[rev-vdW-DF2] AlH3(N(CH3)3) adsorbed on Al/Ru-terminated RuAl(110): nearest surface Ru distance from adsorbate Al = 2.54 angstrom, d_min(Al_ads-Al_surf) = 2.88 angstrom, nearest surface Ru distance from adsorbate H = 1.68 angstrom, r(Al–N) within the adsorbate = 2.11 angstrom, maximum C-N bond length within the adsorbate = 1.49 angstrom, maximum Al-H bond length within the adsorbate = 1.94 angstrom